DFT (PBEsol) gives PbAgO2 (space group P4/mmm) a frequency of the lowest Γ-point optical mode (negative values denote imaginary frequencies) of -119.3 cm^-1. DFT (PBEsol) predicts that ordered Ge₀.₇₅Si₀.₂₅ (space group P-3m1) has a frequency of the lowest Γ-point optical mode (negative values denote imaginary frequencies) of 51.73 cm^-1, an average lattice thermal conductivity at room temperature of 37.18 W/(m K), a κph(300 K) perpendicular to the c axis of 42.21 W/(m K) and an isotropic average of the lattice thermal conductivity tensor at room temperature in the absence of isotopic disorder of 41.05 W/(m K).